Computed values

compound, case, method, remark, result
added Rh atom in a-Ta₅₀Si₂₀N₃₀, "largest-void insertion with ionic relaxation, mean of the per-site values", DFT (r2SCAN), this method missed its lab check; a learned potential made the glass; the glass settled further at some sites; single hops understate the barrier to diffusion, lowest hopping barrier (single jump) 1.33 eV; saddle-point solution energy of the lowest-barrier hop vs. bulk Rh 0.56 eV
added Cu atom in a-Ni₅₅W₄₅, "largest-void insertion with ionic relaxation, mean of the per-site values", PBEsol on r²SCAN geometries, the same calculation in r2SCAN missed its lab check; a learned potential made the glass; single hops understate the barrier to diffusion, lowest hopping barrier (single jump) 1.82 eV
added Sn atom in a-TaN, "largest-void insertion with ionic relaxation, mean of the per-site values", DFT (r2SCAN), this method missed its lab check; a learned potential made the glass; the glass settled further at some sites; single hops understate the barrier to diffusion, lowest hopping barrier (single jump) 2.54 eV; saddle-point solution energy of the lowest-barrier hop vs. bulk Sn 4.46 eV
an extra B atom in amorphous Ta4N5, "relaxed from the largest voids, mean over sites", DFT (r2SCAN), this method missed its lab check; a learned potential made the glass; the glass settled further at some sites; single hops understate the barrier to diffusion, lowest hopping barrier (single jump) 1.36 eV; saddle-point solution energy of the lowest-barrier hop vs. bulk B 1.70 eV